Within r2SCAN, anatase titanium(IV) oxide (ε_biax = +3% in the (100) plane) (remark: doubtful) is found to have a directional harmonic mean hole mass ⟨1/m_h*⟩⁻¹ of 1.554 m0. In experiments on unstrained TiO2 (anatase, I41/amd), the hole mass is 0.8 m_e (298 K). Within PBEsol, Cd4AsPCl2 (space group P1, No. 1) is found to have a volume of 28 A^3/atom. PdIrGe (space group P63/mmc) was studied in LDA, where its volume equals 14 A^3/atom. Sc2InAlN4 (space group Pmmm, No. 47) (pressurized to 10 GPa) was studied in PBEsol, where its minimum optical phonon frequency ω_min at the Γ point (imaginary modes negative) equals 128.2 cm^-1. A sheet of GeP (-1% biaxial strain in its plane) was studied in PBEsol, where its conduction band minimum below the vacuum level equals 4.0 eV. Within r2SCAN, tellurium(IV) oxide (space group P212121, No. 19) (remark: doubtful: it includes the strain energy of another functional's geometry) is found to have a relative total energy (P41212 phase taken as zero) of -1.02 meV/atom. Within LDA, LaTaO4 (space group P-4m2) (remark: doubtful: it includes the strain energy of another functional's geometry) is found to have an E_f of -3.3 eV per atom. SnCd2Se3 (space group I4/mmm, No. 139) (ε_biax = -2.4% in the (100) plane) was studied in PW91, where its near-Fermi-level density of states (DOS, window half-width ≈ 0.2 eV) equals 0.151 states/eV per atom. Within PBE, YSc2GaN4 (space group P4/mmm, No. 123) (ε_biax = +1.5% in the (001) plane) is found to have a directional harmonic mean hole mass ⟨1/m_h*⟩⁻¹ of 0.356 m0, an energy relative to the unstrained structure of 4.719 meV/atom and an average in-plane stress (σ_xx + σ_yy)/2 (tensile > 0) of 4.121 GPa. Ga2H3P3O9 (space group P63/m, No. 176) was studied in r2SCAN0, where its calculated lowest direct bandgap equals 8.374 eV. Cu3Ag3Sn2 (space group Pm, No. 6) was studied in PBE (remark: doubtful), where its near-Fermi-level density of states (DOS, window half-width ≈ 0.2 eV) equals 0.373 states/eV per atom. In4P3As (space group Amm2) was studied in PBE, where its volume equals 27 A^3/atom.